Calculated properties

Ge, substitutional tungsten impurity (W_Ge), lowest-energy structure taken separately for each charge; HSE06 (remark: the spin is unsure); ΔE_f (q = -1, E_F = E_VBM) at a hydrostatic volume change ΔV/V_0 = -1.5% 30 meV; E_f(ε) − E_f(0) for charge state q = -1 with E_F at the VBM, biaxial strain ε = -2% in the (001) plane, most favorable orientation -102 meV
reaction Al(CH3CH(CH2)CH3)3* → Al(CH3CH(CH2)CH3)2* + CH3CH(CH2)CH3* on Al-terminated θ-CuAl2(001) precovered with 1.1 acac per nm², 1.83 nm² cell, acac: acetylacetonate; RPBE//rev-vdW-DF2 (remark: the surface itself rearranges; the barrier may be too high, as the path starts above the reactants' lowest state; the layer rearranges into a higher form than its reference, and a lower one may exist; the reactant is unbound in this method, so this means little); barrier height from the adsorbed reactant to the transition state 0.35 eV
orthorhombic La2Zn5Pb (space group Cmcm, no. 63), r2SCAN-relaxed structure, a < c < b; LAK + Boltzmann transport with a constant relaxation time (remark: the same calculation in r2SCAN missed its lab check on Hall coefficients for a constant mean free path; a component's sign depends on the scattering that is assumed; so anisotropic that a polycrystal's value can lie far from the mean); ordinary low-field Hall coefficient R_H for B ∥ a at 295 K (negative for electrons) -9.02 ×10⁻¹⁰ m³/C; weak-field ordinary Hall coefficient at 295 K with the magnetic field along the b axis 0.590 ×10⁻¹⁰ m³/C; initial slope dρ_H/dB of the ordinary Hall resistivity at 295 K for B ∥ c (negative if electron-like) 6.30 ×10⁻¹⁰ m³/C; directional mean of the ordinary Hall coefficient for ω_cτ ≪ 1 at 295 K (R_H < 0 for electrons) -0.708 ×10⁻¹⁰ m³/C
Si-N bond scission by aqueous H3PO4 in Si(NH2)3-NHSiH3 (a model cluster for Si3N4), extra explicit waters: 3, etchant: 1 M, mechanism: associative; LC-ωPBE-D3(BJ)/SMD//B3LYP-D4 (remark: this method missed its lab check; probably overstates the barrier, as another protonated group would leave first; ωB97M-V's Si-N barriers are far below those from measured etch rates); ΔG‡(25 °C, largest rise from reactants or any earlier minimum) 47.7 kJ/mol; log10 of the per-bond transition state theory rate in s⁻¹ at 25 °C in 1 M etchant 4.4
TiSi2 (space group Fddd), Ru migration by the vacancy mechanism, on Ti's site, paired with a vacancy of Ti, axes a < b < c; r²SCAN; ruthenium Bader net charge in the minimum-energy state -0.71 e; local magnetic moment on Ru in the most stable configuration 0.0 μ_B; relaxation volume Ω_rel of the lowest-energy state -9.6 Å3; minimum Ru-Si distance in the ground state 2.50 Å; minimum Ru-Ti distance in the ground state 3.19 Å
reaction Sn(OH)2(g) → Sn(OH)(g) + OH(g); ωB97M-V//ωB97X-D3(BJ) (remark: not checked against measurements); energy required to break the bond at T = 0 K 4.08 eV
two-atom system of uncharged Ar and La in free space, lowest state found, impact parameter b = 0, vs. E_cm; scalar-relativistic LDA (remark: not checked against measurements); minimum approach distance at an energy of 1 eV 2.332 Å; minimum approach distance at an energy of 3 eV 2.087 Å; minimum approach distance at an energy of 10 eV 1.775 Å; minimum approach distance at an energy of 30 eV 1.473 Å; minimum approach distance at an energy of 100 eV 1.145 Å; minimum approach distance at an energy of 300 eV 0.858 Å
the gas-phase reaction BMe2(OtBu) → BMe2(OH) + Me2C=CH2; ωB97M(2)//PBE0-D3(BJ) (remark: not checked against measurements); one-step activation enthalpy at 298 K 232.5 kJ/mol
clean Si(111)-(2×2) adatom reconstruction, reaction Si2H6(g) → SiH3* + SiH3* (dissociative adsorption; SiH3 goes to the Si adatom and SiH3 to the Si rest atom) at an adatom and the nearest rest atom (bare Si and bare Si), periodic surface cell, 1.54 nm²; r2SCAN+rVV10; zero-point energy correction to the activation energy from the adsorbed state -0.02 eV; zero-point vibrational contribution to the energy of the activated complex, relative to the separated reactants -0.01 eV; zero-point energy correction to the adsorption energy before reaction 0.01 eV; zero-point correction to ΔE_rxn, from the separated reactants to the product 0.05 eV
free-standing HfO2 slab (parent phase: monoclinic P21/c, orientation: (-101), cation layers: 6), uncovered surfaces; r2SCAN+rVV10 (remark: not checked against measurements); longitudinal surface stress along the 5.18 Å edge of the surface cell (negative if compressive) -4.14 N/m; surface stress ⊥ 5.18 Å cell edge (+ tensile, − compressive) 1.46 N/m; shear surface stress along the 5.18 Å cell edge (absolute value) 0.02 N/m
O vacancy in the vicinity of the a-InGa3Zn2O8/a-Al2O3 interface, distance to interface 1 = 3.0 Å, in a-Al2O3, Al coordination number 3, E_F − E_VBM(a-InGa3Zn2O8) = 0, μ from the O2 molecule; r²SCAN (remark: one site in one model; a nearby site is lower; a lower state of another sort isn't counted; a lower structure may be missing; not checked against measurements); E_form(q = +2) 2.00 eV
orthorhombic NiSi (space group Pnma, no. 62), substrate-free layer, 0.51 nm thick, parallel to the (100) plane, 8 atomic layers thick, terminated on each side by Si 0.87 Å above the next Ni plane before relaxation, current in the [001] direction at 300 K; PBEsol on rescaled r2SCAN geometries (remark: not checked against measurements); width-normalised ballistic conductance for a chemical potential shift of -0.2 eV 7.05 G₀/nm; width-normalised ballistic conductance for a chemical potential shift of -0.1 eV 6.82 G₀/nm; width-normalised ballistic conductance for a chemical potential shift of +0.1 eV 4.11 G₀/nm; width-normalised ballistic conductance for a chemical potential shift of +0.2 eV 4.56 G₀/nm